Calculated properties

formula	system	functional	remark	electron work function [eV]
Ta2BSe2	Te substitutional on Se in a sheet, 1 out of 14	rVV10	doubtful	5.2